{"formula": "NaGa(PO4)F", "sg": "C2/c", "xc": "r2SCAN meta-GGA", "formation energy [eV atom⁻¹]": -2.51}
{"formula": "Ra7Ba25O32", "sg": "P-6m2, #187", "xc": "r2SCAN meta-GGA", "donor level depth EC − ED (hydrogenic model) [meV]": 27.2, "effective donor Bohr radius aD [Å]": 11.7, "static permittivity εs in the screened Coulomb potential of a point charge": 22.4}
{"formula": "Ca4Ni3O10", "sg": "Pbca", "xc": "r2SCAN meta-GGA", "bulk modulus K [GPa]": 162}
{"formula": "ZnIn2SnSb4", "sg": "I-42m, #121", "case": "(110) surface", "xc": "r2SCAN+rVV10", "surface formation energy [J m-2]": 0.60}
{"formula": "Ta13S27", "sg": "R3, #146", "xc": "r2SCAN+rVV10", "calculated band-gap energy [eV]": 0.00}
{"formula": "BiZnO2Cl", "sg": "P2_1/m, #11", "xc": "r2SCAN+rVV10", "calculated minimum direct energy gap [eV]": 4.12}
{"formula": "NaInS2", "sg": "R-3m, #166", "xc": "HSE06+D3", "formation energy [eV atom⁻¹]": -1.10}
{"formula": "Yb3SiO", "sg": "Pnma, #62", "case": "(111) surface", "xc": "r2SCAN+rVV10", "surface formation energy [J m-2]": 1.33}
{"formula": "ordered PtAs0.5P1.5", "sg": "Pm, #6", "xc": "r2SCAN+rVV10", "total magnetic moment per atom [μ_B/atom]": 0.00}
{"formula": "Sr4PtTi3O12", "sg": "P4/mnc, #128", "xc": "r2SCAN meta-GGA", "atomic volume [Å^3/atom]": 12.0}
{"formula": "CsScHf3Se8", "sg": "P-3m1", "xc": "r2SCAN+rVV10", "formation energy [eV atom⁻¹]": -1.66}
{"formula": "ScTaMn2Ni8", "sg": "P-4m2, #115", "xc": "r2SCAN meta-GGA", "formation energy [eV atom⁻¹]": -0.32}
{"formula": "GeTeO5", "sg": "P2_1/c, #14", "xc": "r2SCAN+rVV10, averaged at 300 K", "⟨mh*⟩ [mₑ]": 4.48}
{"formula": "V2Sb", "sg": "I4/mmm, #139", "xc": "r2SCAN meta-GGA", "formation energy [eV atom⁻¹]": -0.07}
{"formula": "ScSbS3", "sg": "Pnma, #62", "xc": "r2SCAN meta-GGA", "formation energy [eV atom⁻¹]": -1.25}
{"formula": "BiInWO6", "sg": "Pca21", "xc": "r2SCAN+rVV10", "total magnetic moment per atom [μ_B/atom]": 0.00}